crystal & system & functional & remark & result \\
\hline
amorphous SiO2 with 4.1 OH per nm² & surface O atom (bonded to H and Si, and to In of the adsorbate; donating an H bond to O; 1.3 Å below the adsorbate-free surface's top heavy atom) beside intact adsorbed InMe3, coverage 0.69 per nm² & PBEsol ΔSCF on r²SCAN+rVV10 geometries & its lab check passed, but had no case like this; one small patch, and a learned potential made the glass; the surface is metastable, as it has a lower form & O 1s core-level binding energy (CLBE, from the surface's pre-adsorption vacuum level, aligned to one measured peak) 538.69 eV; XPS chemical shift of O 1s from the substrate component 0.53 eV \\
cyclic adsorbate cyclo[C(CH$_3$)(O)CHCHCHCH] on a Pt(111) slab & - & rev-vdW-DF2 & this method missed its lab check & ΔE$_{form}$ with CH$_4$, H$_2$O and H$_2$ gases as the energy reference 5.60 eV \\
perovskite phase of SrTiO$_3$ & (110) film at -1% biaxial strain, space group Imm2, pseudocubic axes a ≤ b, single domain at 0 K and fixed strain & r²SCAN+rVV10 with PBEsol's Born charges and ε∞ & this method missed its lab check; functionals disagree on whether it's polar; seems to include a switch that may be irreversible; the cell is polar, so this may be a frozen ferroelectric's response; r2SCAN+rVV10 missed a lab check of how strain shifts anatase's soft mode; omits the quantum motion that keeps real SrTiO3 non-polar & through-thickness polarization induced by a 1 MV/cm field (polarity with the stronger response) 28.50 μC/cm²; stored energy density U (E = 1 MV/cm, out of plane, softer polarity) 5.85 J/cm³ \\
gaseous InCl2(NSi2H6) & name: dichloro(disilylamido)indium & B2GP-PLYP-D3(BJ)//ωB97X-D3(BJ) & not checked against measurements; the ion is at best metastable & adiabatic ionization energy 9.21 eV \\
aqueous half-reaction [RuF(OH)4(H2O)]⁻ + H⁺ + e⁻ ⇌ [RuF(OH)3(H2O)2]⁻ & - & LC-ωPBE-D3(BJ)/SMD//B3LYP-D4 with no outer waters & the same calculation in ωB97M-V/SMD missed its lab check; the method's mean absolute error on like measurements is 0.44 V & standard electrode potential vs SHE 0.38 V \\
NH$_2$/H-terminated Si(100)-(2×1) (one of each per dimer, all NH$_2$ on the same side of the dimer row) & band of the rock of NH2 bonded to Si (mixed with the rock of CH3 bonded to Si; 2 modes per cell) at the reacting site after the step N-H* + SiMe3(NMe2) → N-SiMe3* + HNMe2, A$_{cell}$ = 1.2 nm² & r²SCAN+rVV10 & not checked against measurements; this method's intensities are noisy on Si and Ge, and weak ones by twofold or more; the product may have lower forms & infrared intensity per cell for polarization perpendicular to the surface 7.2 km/mol \\
SiH$_3$N(CH$_3$)$_2$/MoSi$_2$(110) (tetragonal phase, Mo/Si-terminated) & - & detailed balance with unit sticking on r²SCAN+rVV10//rev-vdW-DF2 & the same calculation in rev-vdW-DF2 missed its lab check on binding energies; some starts fell apart, so it may be short-lived & lg(k$_{des}$/s⁻¹) at T = 200 °C -1.6; lg(k$_{des}$/s⁻¹) at T = 300 °C 1.8; lg(k$_{des}$/s⁻¹) at T = 400 °C 4.2 \\
SiFN(CH$_3$)$_2$(ads) → SiN(CH$_3$)$_2$(ads) + F(ads) on Si-terminated NbSi$_2$(10$\bar{1}$2) & - & RPBE//rev-vdW-DF2 & not checked against measurements & energy of reaction with all species adsorbed separately -0.20 eV \\
CH3NCH2 adsorbed on Cu(111) & - & optB88-vdW//rev-vdW-DF2 & the same calculation in rev-vdW-DF2 missed its lab check & adsorption energy (negative values indicate binding) -0.83 eV; ΔE$_{form}$ with CH$_4$, NH$_3$ and H$_2$ gases as the energy reference 2.22 eV \\
substitutional B impurity at a lattice site 1.8 Å beneath the (100) surface of Rh & structural relaxation displaces boron from the site & rev-vdW-DF2 & - & signed vertical distance of B above the clean slab's top atoms -0.21 Å; off-site relaxation distance of boron 1.61 Å; shortest B–Rh distance 2.01 Å; Bader charge of the boron atom 0.37 e; maximum host-atom displacement Δr$_{max}$ 0.10 Å \\
ZnCl* + H* → Zn* + HCl* on the W(110) surface & - & RPBE//rev-vdW-DF2 & no saddle was found on the path; the top lies below the separated reactants or products & energy of the highest point on the proposed path relative to the reactants adsorbed separately 1.67 eV \\
splitting of CHCHCHC* into CHCHC* and CH* on the silicon-terminated (021) face of ZrSi$_2$ (c the shortest axis, b the longest) & - & harmonic transition-state theory on rev-vdW-DF2 & this method missed its lab check on barriers & log10 of the forward rate coefficient in s⁻¹ at 200 °C 0.2; log10 of the forward rate coefficient in s⁻¹ at 300 °C 2.5; log10 of the forward rate coefficient in s⁻¹ at 400 °C 4.1; log10 of the backward rate constant in site⁻¹ s⁻¹ at 300 °C and unit coverages -3.9 \\